DFT results

Crystal, Symmetry, System, Functional, Result
L12 FePd3, Pm-3m, "Ru substituting for Fe, 1 in 8", BEEF-vdW, density of states within about 0.4 eV of the Fermi level 1.010 states/eV per atom; spin polarisation near the Fermi level -56.46 %; largest spin moment on one atom 3.266 μB
LaPt6Ge3Si, P-6m2, "Al_Pt defect (11-fold site), 1/18 substitution", BEEF-vdW, density of states within about 0.4 eV of the Fermi level 0.438 states/eV per atom
Zr2VAl3, R-3m, -, r2SCAN+D3(BJ)-ATM+SOC, density of states within about 0.4 eV of the Fermi level 0.828 states/eV per atom
Ti3WSi8, C222, "neutral Si vacancy (next to 5 Si, 3 Ti and 2 W), 24-atom cell", HSE12s+SOC, density of states within about 0.4 eV of the Fermi level 0.319 states/eV per atom